rev-vdW-DF2 gives the CuH(a) → Cu(a) + H(a) dissociation step on the Cu(111) facet a copper-hydrogen distance in the activated complex (bond being broken) of 2.06 Å, an imaginary frequency of the transition state (magnitude, rigid slab) of 42 cm^-1, a Bader charge on the adsorbate in the transition state (net) of -0.16 e and a ZPE correction to Ea,fwd of 0.00 eV.